aqueous cleavage of the Ge-O bond of Ge(OH)3-OSi(OH)3 (a cluster model of SiGe's oxide) by H2O2 (keeping its O-O bond), 3 additional explicit H₂O, etchant at 1 mol L⁻¹, associative reaction path; ωB97M-V/C-PCM//B3LYP-D4 (remark: this method missed its lab check); largest free energy barrier at 25 °C measured from the reactants or any preceding minimum 51.6 kJ mol⁻¹; log10 of the per-bond transition state theory rate in s⁻¹ at 25 °C in 1 M etchant 3.7
TiN(100) (bare) vs. a-Si3N4 (NH2: 4.3 nm⁻², NH: 4.3 nm⁻²), initial uptake of tricarbonyl(trimethylenemethane)ruthenium after the inhibitor pyrrole (100 Pa; a layer with a one-molecule gap in each cell wherever it stays), precursor pressure of 10 Pa; transition-state theory on optB88-vdW//r²SCAN+rVV10 (no better than guessing on published processes) (remark: r2SCAN+rVV10 missed its lab check on sticking probabilities; first steps on ideal surfaces, not a film's selectivity; one patch of a glass that a learned potential made; the limits are for a further step that takes 1 s or no time; the slab has a lower form; this approach missed its lab check on selectivity; uptake on Si3N4 is rough; uptake on TiN(100) is rough); lower bound of log10 of the TiN(100)-to-Si3N4 uptake-rate ratio at 150 °C -3.6; lower bound of log10 of the TiN(100)-to-Si3N4 uptake-rate ratio at 250 °C -2.9; lower bound of log10 of the TiN(100)-to-Si3N4 uptake-rate ratio at 350 °C -2.4; upper limit of log10 of the uptake rate on TiN(100) over that on Si3N4 at 150 °C 11.8; upper limit of log10 of the uptake rate on TiN(100) over that on Si3N4 at 250 °C 7.3; upper limit of log10 of the uptake rate on TiN(100) over that on Si3N4 at 350 °C 6.2
beta-gallium(III) oxide [C2/m], Hg incorporated on the Ga sublattice (Hg_Ga), Ga site, CN = 6 (O), d_avg = 2.00 Å, M = 1 μB (q = 0), 0 μB (q = -1); HISS (remark: such values missed their lab check); emission FWHM at 0 K for electron capture in charge state 0 0.53 eV
free pair of neutral fluorine and niobium atoms, for the lowest-energy unrestricted determinant found; scalar-relativistic Hartree-Fock (remark: unlike r2SCAN's); number of excess majority-spin electrons at a distance of 0.9 Å 4; number of excess majority-spin electrons at a distance of 1 Å 4; number of excess majority-spin electrons at a distance of 1.1 Å 2; number of excess majority-spin electrons at a distance of 1.2 Å 2